rearranged model of F-containing a-SiO2 with HF adsorbed at an areal density of 0.7 nm⁻², 1.45 nm² supercell
functional: RPBE//r2SCAN+rVV10
remark: a rebuilt layer, which a real surface needn't reach; one patch of a glass that a learned potential made
vacuum level shift relative to the unmodified surface, referenced to the electrostatic potential deep in the slab: -0.22 eV

anatase TiO2(101) following replacement of oxygen by chlorine on the bare surface, 3.4 O/nm² removed and 2 Cl added per O, 1.16 nm² supercell
functional: HSE06//r2SCAN+rVV10
vacuum level shift relative to the unmodified surface, referenced to the electrostatic potential deep in the slab: 1.33 eV

initially bare α-Al2O3(0001), after adsorbing 0.7 HF per nm², 1.37 nm² cell
functional: HSE06//r2SCAN+rVV10
vacuum level shift relative to the unmodified surface, referenced to the electrostatic potential deep in the slab: 0.61 eV

fluorinated bixbyite In2O3(111), with 3.4 bridging F per nm², after replacing 1.1 O per nm² by 2 F each, 1.78 nm² cell
functional: rev-vdW-DF2//r2SCAN+rVV10
vacuum level shift relative to the unmodified surface, referenced to the electrostatic potential deep in the slab: 0.03 eV

rearranged clean β-Ga2O3(010) following O → 2 F substitution at 0.7 sites/nm², 1.37 nm² supercell
functional: r2SCAN+rVV10
remark: a rebuilt layer, which a real surface needn't reach
vacuum level shift relative to the unmodified surface, referenced to the electrostatic potential deep in the slab: -0.41 eV

initially bare amorphous HfO2, after replacing 7.5 O per nm² by 2 Cl each, 1.20 nm² cell
functional: RPBE//r2SCAN+rVV10
remark: a rebuilt layer, which a real surface needn't reach; one patch of a glass that a learned potential made; the slab may be too thin
vacuum level shift relative to the unmodified surface, referenced to the electrostatic potential deep in the slab: 2.08 eV

initially clean MgO(100) with 11.4 adsorbed HF molecules per nm², 1.41 nm² supercell
functional: RPBE//r2SCAN+rVV10
remark: a rebuilt layer, which a real surface needn't reach
vacuum level shift relative to the unmodified surface, referenced to the electrostatic potential deep in the slab: 0.09 eV

previously bare (111) facet of bixbyite-phase Y2O3 on which O atoms at an areal density of 4.6 nm⁻² have each been replaced with 2 Cl, 1.94 nm² supercell
functional: rev-vdW-DF2//r2SCAN+rVV10
remark: a rebuilt layer, which a real surface needn't reach
vacuum level shift relative to the unmodified surface, referenced to the electrostatic potential deep in the slab: 1.18 eV